Ba2CuGa3 (#187) | r2SCAN+rVV10 | shear modulus 18 GPa | Young's modulus 48 GPa
ScMn3Co8Si4 (#221) | r2SCAN | shear modulus 121 GPa | Young's modulus 307 GPa
Sb2O3F3 (#155) | r2SCAN | shear modulus 43 GPa | Young's modulus 98 GPa
LaAg4Cd7 (#88) | PBEsol | shear modulus 18 GPa | Young's modulus 49 GPa
Re3Ru2OsB9 (#189) | r2SCAN | shear modulus 234 GPa | Young's modulus 571 GPa
Ca3SnO2 (#194) | r2SCAN | shear modulus 52 GPa | Young's modulus 129 GPa
Sm2Hg2W3O12(SO4) (#1) | r2SCAN+rVV10 | shear modulus 26 GPa | Young's modulus 69 GPa
Nb5BeSi2 (#140) | r2SCAN | shear modulus 124 GPa | Young's modulus 304 GPa
MgCdSi2As4 (#82) | r2SCAN | shear modulus 34 GPa | Young's modulus 86 GPa
Ag2PbTe2 (#164) | r2SCAN | shear modulus 12 GPa | Young's modulus 33 GPa
K3Bi2InS6 (#12) | r2SCAN+rVV10 | shear modulus 27 GPa | Young's modulus 67 GPa
Ca2TiNbO6 (#14) | r2SCAN | shear modulus 98 GPa | Young's modulus 250 GPa